DFT results

TiNi3Zn2 (#164) by GGA-PBEsol → density of states within about 0.4 eV of the Fermi level 0.689 states/eV per atom
Ti6GaSi (#187), neutral Ti vacancy (site 2 of 2), 24-site supercell by AM05 → density of states within about 0.4 eV of the Fermi level 1.112 states/eV per atom
MgNi2Al (#225), neutral Ni-on-Al antisite, 32-site supercell by LDA → density of states within about 0.4 eV of the Fermi level 0.593 states/eV per atom
Pb3O4 (P42/mbc), Ag substituting for Pb (6-fold site), 1 in 12 by HSE → computed widest gap near the Fermi level 1.548 eV, computed gap between filled and empty levels 0.000 eV [experiment: Pb3O4 (P42/mbc): band gap 2.1 eV (n-type)]
Al3B2As5 (#119) by PET-MAD-S 1.6 (machine-learned potential) → volume 19.0 Å³/atom
Hf2SnS4Se2 (P-3m1), P substituting for Se, 1 in 8 by r2SCAN+D3(BJ) → lattice constant a 3.677 Å, lattice constant c 18.15 Å, mean distance from the doped site to its 3 nearest neighbours 2.591 Å, change in volume per atom -0.494 %
In2TeSe, neutral Te-on-Se antisite in a sheet, 36-site supercell by HSE12s (remark: doubtful) → ionization potential 6.18 eV
CsCuF3 (P4/mbm), (100) surface, 6.4 Å film by PBEsol+SOC (remark: doubtful: it includes the strain energy of another functional's geometry) → surface energy 0.24 J/m2